CuGe2SnO5 (No. 156), biaxial ε_∥ = +1.5%, (0001) plane / rev-vdW-DF2 / density of states within about 0.2 eV of the Fermi level 0.267 states/eV per atom / spin polarisation near the Fermi level -35.56 % / largest spin moment on one atom 0.141 μB / energy relative to the unstrained cell 4.704 meV/atom / mean in-plane stress, positive in tension 3.410 GPa
MnCuP (No. 129), uniaxially strained by +2.4% along [100] / WC / density of states within about 0.2 eV of the Fermi level 0.258 states/eV per atom / largest spin moment on one atom 3.117 μB
TaWCo6 (P-6m2) / optB88-vdW / density of states within about 0.2 eV of the Fermi level 1.020 states/eV per atom
Au3Pd (No. 139) / DFT-r2SCAN / density of states within about 0.2 eV of the Fermi level 0.300 states/eV per atom / mean Fermi velocity 9.779 10⁵ m/s
Mo3TiCN3 (No. 156), biaxial ε_∥ = +0.8%, (0001) plane / vdW-DF-cx / density of states within about 0.2 eV of the Fermi level 0.322 states/eV per atom / energy relative to the unstrained cell 2.976 meV/atom / mean in-plane stress, positive in tension 5.695 GPa
NiAs-type NbS (P63/mmc), +3% biaxial strain in the (0001) plane / MS2 / density of states within about 0.2 eV of the Fermi level 0.628 states/eV per atom / mean Fermi velocity 5.713 10⁵ m/s / energy relative to the unstrained cell 22.11 meV/atom / mean in-plane stress, positive in tension 7.774 GPa
rock-salt HfN (Fm-3m), -1.5% biaxial strain in the (001) plane, other dimensions held / DFT-r2SCAN / density of states within about 0.2 eV of the Fermi level 0.282 states/eV per atom / mean Fermi velocity 11.46 10⁵ m/s
Al4Mo (No. 71), keeping the MoGa4 lattice / DFT-PBEsol (remark: doubtful) / density of states within about 0.2 eV of the Fermi level 0.129 states/eV per atom